Simulation summary

Q: What does DFT (r2SCAN) give for Co₄NiZn [Amm2, orthorhombic]?
A: The magnetic moment is 1.3 μB per atom.

Q: What does DFT (r2SCAN) give for Li₉N₆Zr₂ [C2, monoclinic]?
A: The magnetic moment is 0.1 μB per atom.

Task: estimate the DFT (r2SCAN) result for HfTaB4 [P6/mmm].
Answer: magnetic moment 0.0 μB per atom

Task: estimate the DFT (r2SCAN) result for LiO₅SiV [P2₁/m, monoclinic].
Answer: magnetic moment 0.0 μB per atom

Task: estimate the DFT (r2SCAN) result for AgAsF6 [Fm-3m].
Answer: magnetic moment 0.0 μB per atom

Task: estimate the r2SCAN+U result for Fe₂O₁₀Sr₇ [I4/mmm, tetragonal].
Answer: magnetic moment 0.0 μB per atom

Task: estimate the r2SCAN+U result for LiMnOF [P3m1].
Answer: magnetic moment 0.0 μB per atom

Q: What does r2SCANh give for Cl₆OsRb [R3̄, rhombohedral]?
A: The magnetic moment is 0.0 μB per atom.

Task: estimate the r2SCAN+D4 result for H₃IS [R3m, rhombohedral].
Answer: magnetic moment 0.0 μB per atom

Task: estimate the r2SCAN+rVV10 result for Mn₄RbSbTe₃ [Cmcm, orthorhombic].
Answer: magnetic moment 0.0 μB per atom

Task: estimate the r2SCAN+U+rVV10 result for chromium antimonate [P4̄2₁m, tetragonal].
Answer: magnetic moment 0.0 μB per atom

Q: What does DFT (r2SCAN) give for NaCuTiF7 [Imma]?
A: The magnetic moment is 0.0 μB per atom.

Task: estimate the r2SCAN+rVV10 result for Ag₂CsPS₄ [I4̄2m, tetragonal].
Answer: magnetic moment 0.0 μB per atom

Task: estimate the HSE06+D3 result for Br₄PdPt [P4₁, tetragonal].
Answer: magnetic moment 0.0 μB per atom

Task: estimate the r2SCAN+D4 result for AsGeS [P3m1, trigonal].
Answer: magnetic moment 0.0 μB per atom

Task: estimate the DFT (r2SCAN) result for lead metastannate [Pnma, orthorhombic].
Answer: magnetic moment 0.0 μB per atom